Simulation summary

Within DFT (r2SCAN), Sr5Bi2OTe (P4/mmm, no. 123) is found to have a hole eff. mass (directional harmonic avg.) of 0.220 m_0. Within hybrid DFT (HSE06), MnPbF6 (manganese lead fluoride) (P-1, no. 2) (at the lattice parameters of MnSnF6) is found to have a hole eff. mass (directional harmonic avg.) of 1.216 m_0 and a highest spin moment of any atom of 2.665 μ_B. Within DFT (PBEsol), vacancy-ordered double perovskite Cs2PtCl6 (Fm-3m) (+1.6% uniaxial strain along [110], other dimensions held) (remark: doubtful) is found to have a hole eff. mass (directional harmonic avg.) of 3.296 m_0. K3Mg2F7 (potassium magnesium fluoride) (I4/mmm, no. 139) (-3% (001) biaxial strain, out-of-plane dimension fixed) was studied in DFT (r2SCAN), where its hole eff. mass (directional harmonic avg.) equals 3.313 m_0, its ΔE vs. the undeformed cell equals 15.51 meV atom⁻¹ and its half-trace of the in-plane stress tensor (compression negative) equals -5.871 GPa.